non-crystalline Si3N4 with 4.3 surface NH2 and 4.3 surface NH per square nanometer, reaction Mo(CO)6 → MoC6O6(NH2)* (in which the surface's Si-N bond parts, with what it took from the surface in brackets) at a full inhibitor layer of 1,2,4-triazole (bound by triazole + NH2* → C2H2N3* + NH3; 3.4 per nm²), less one molecule per cell,, 1.16 nm² of surface per supercell
functional: r²SCAN+rVV10
remark: not checked against measurements; its edge-sharing tetrahedra may be unusually reactive; one patch of a glass that a learned potential made; the slab has a lower form
transition-state energy (relative to the separated reactants): 1.33 eV
activation barrier (from the adsorbed state): 2.05 eV
shift of the transition-state energy by the inhibitor (inhibited less uninhibited surface, each at its best site): 0.33 eV
reaction energy (from the separated reactants to the adsorbed products): -0.42 eV

aqueous cleavage of the Si-Cl bond of Si(OSiH3)2(OH)-Cl (a cluster model of SiO2 with leftover Cl) by water (helped by HF), with 3 extra explicit water molecules and 1 M etchant, via an associative route
functional: LC-ωPBE-D3(BJ)/SMD//B3LYP-D4
remark: this method missed its lab check; the change with temperature is unreliable
log10 of the Eyring rate per bond in s⁻¹ (80 °C, 1 mol/L of etchant): 3.5

Al2SiO5 glass, reaction Si-O + NH3 → Si-NH2 + H-O of one molecule with one Si-O bond, local geometry of one site picked for a low-energy final state: 1.6 Å bond from the attacked Si (4 O ligands) to the leaving O (bound to 1 Si and 1 Al, 156° apart)
functional: r²SCAN on r²SCAN+rVV10 geometries
remark: the same calculation in r2SCAN+rVV10 missed its lab check on reaction energies; a learned potential made the glass; other bonds change too; the search is unsure in glasses with a metal
reaction energy (from the free gas and the empty glass, negative if favourable): -0.25 eV

α-quartz SiO2 in P3221, S on O's site next to interstitial O, charge 0, atom: Si with 3 O at 1.61 Å and 1 S at 2.07 Å, 2.1 Å from the defect
functional: HSE06 ΔSCF on r²SCAN geometries
remark: such values missed their lab check; the frozen core may make Si's shifts 10 to 20% too large
core-level Si 2p binding-energy shift (relative to the perfect crystal): -0.54 eV

gaseous PtH(SiH3)(CH3)2
functional: ωB97X-D3(BJ)
remark: a species has a lower, rearranged form
dipole moment: 0.50 D

gas-phase reaction TaI4⁻ → TaI3⁻ + I
functional: ωB97M-V//ωB97X-D3(BJ)
remark: not checked against measurements
dissociation energy at 0 K: 3.55 eV

polar dissociation of an isolated GeFBr2 molecule to GeFBr⁺ and Br⁻ by electron impact
functional: PBE0-D3(BJ)//ωB97X-D3(BJ)
remark: not checked against measurements
thermochemical threshold energy at 0 K: 8.46 eV

an isolated pair of neutral Y and Ag atoms, lowest electronic state found, classical scattering by the repulsive part of the potential, by centre-of-mass energy
functional: scalar-relativistic ωB97M-V
remark: not checked against measurements
momentum-transfer cross section (at 100 eV): 4.80 Å²
momentum-transfer cross section (at 300 eV): 3.09 Å²
momentum-transfer cross section (at 1000 eV): 1.78 Å²
momentum-transfer cross section (at 3000 eV): 0.942 Å²

Ta in Im-3m, free-standing (100) slab, 2.98 nm thick,, 18 monolayers
functional: r2SCAN
remark: not checked against measurements
excess energy over the bulk crystal (0 K): 0.201 eV/atom
excess energy per nominal surface area (0 K): 2.64 J/m²

gas-phase dissociative electron attachment e⁻ + Ta(NEt)Br3 → Ta(NEt)Br2 + Br⁻
functional: r²SCAN-D4//ωB97X-D3(BJ)
remark: not checked against measurements
thermochemical threshold energy at 0 K: 0.98 eV

Ti(CH3)(a) → Ti(a) + CH3(a) on the TiN(100) surface terminated by both N and Ti
functional: rev-vdW-DF2
remark: this method puts whole depositions too far uphill
reaction energy (each species adsorbed separately): 0.93 eV

loss of one O atom from adsorbed COOH to the Ir(111) surface, leaving COH* and O*
functional: RPBE//rev-vdW-DF2
remark: not checked against measurements
reaction energy (each species adsorbed separately): 0.35 eV